DFT results

When C$_{2}$P$_{2}$Te$_{3}$ (Pnma) is calculated with mTASK, the calculated smallest direct gap is 0.814 eV.
We ran GW (G₀W₀@r2SCAN) on Al$_{2}$PAs (R3m) (-1.6% biaxial strain in the (10-10) plane) and found that its calculated smallest direct gap is 3.042 eV.
When ZnSeO$_{4}$ (I4$_{1}$/a) (+0.75% uniaxial strain along [100]) is calculated with HSE06+D3(BJ), the calculated smallest direct gap is 4.331 eV and the median photon energy hν for optical transitions is 11.34 eV.
When PdS$_{6}$Br$_{2}$ (P$\bar{1}$) (+0.5% uniaxial strain along [001]) is calculated with HSE, the calculated smallest direct gap is 1.957 eV.
We ran HSE on Ca2AlTaO6 (Fm-3m) and found that its calculated smallest direct gap is 5.192 eV, its orientationally averaged effective hole mass (harmonic average) is 1.097 m₀ and its median photon energy hν for optical transitions is 10.65 eV.
When Ca4N2BrI (R-3m) is calculated with PBEsol+D3(BJ), the calculated smallest direct gap is 2.370 eV.
We ran HSE on Zn$_{7}$CdS$_{6}$Se$_{2}$ (P3m1) and found that its calculated smallest direct gap is 2.507 eV.
We ran HSE on MoBiN$_{3}$ (Ama2) (-2% uniaxial strain along [100]) and found that its calculated smallest direct gap is 2.067 eV, its E$_{strained}$ − E$_{unstrained}$ is 4.313 meV atom⁻¹ and its uniaxial stress (tension positive) is -4.265 GPa.
When AgGaSe2O8 (C2/m) (+2.4% uniaxial strain along [001]) is calculated with HSE12s, the calculated smallest direct gap is 3.878 eV.
When C10H10Fe (P21/c) (at 4 GPa) is calculated with HSE06+D3, the calculated smallest direct gap is 4.929 eV.
When ZnNa$_{4}$P$_{2}$ (R$\bar{3}$m) (on the lattice of Na4ZnAs2) is calculated with r²SCAN, the calculated smallest direct gap is 1.307 eV.
We ran LDA on C$_{56}$H$_{62}$Ge$_{2}$ (P$\bar{1}$) and found that its calculated smallest direct gap is 1.313 eV.